Computed values

AuSbTe2 (Cmmm) | r2SCAN meta-GGA | DOS within ~0.2 eV of E_F: 0.462 states/eV per atom
Ti3Pd2PtIn3 (P-62m) | DFT-LDA | DOS within ~0.2 eV of E_F: 0.876 states/eV per atom | maximum site-projected spin moment: 0.000 μ_B
MoPt (Pmma), +1.5% biaxial strain in the (001) plane | DFT (PBEsol) | DOS within ~0.2 eV of E_F: 0.794 states/eV per atom | mean Fermi velocity ⟨v_F⟩: 3.507 10⁵ m/s | E_strain: 12.48 meV per atom | average in-plane stress (tensile positive): 8.521 GPa
CoPt2 (I4/mmm) | r2SCAN meta-GGA | DOS within ~0.2 eV of E_F: 0.707 states/eV per atom | mean Fermi velocity ⟨v_F⟩: 5.188 10⁵ m/s | DOS spin polarization near E_F: -52.09 % | maximum site-projected spin moment: 2.195 μ_B
tin monotelluride (Pm-3m), under 8 GPa pressure | WC | DOS within ~0.2 eV of E_F: 0.607 states/eV per atom | mean Fermi velocity ⟨v_F⟩: 10.13 10⁵ m/s
PdZrF6 (R-3), under 6 GPa pressure | r²SCAN+rVV10 | DOS within ~0.2 eV of E_F: 1.100 states/eV per atom
LaNiO3 (R-3c), uniaxially strained by +2.4% along [1-100] | r²SCAN+SOC (remark: doubtful: the differences between the cells may be largely numerical noise or rounding) | DOS within ~0.2 eV of E_F: 0.294 states/eV per atom
Co3PtCu4 (P2/m), (001)-plane biaxial strain: +1.6% | OFR2 | DOS within ~0.2 eV of E_F: 0.835 states/eV per atom | DOS spin polarization near E_F: -61.75 % | maximum site-projected spin moment: 1.814 μ_B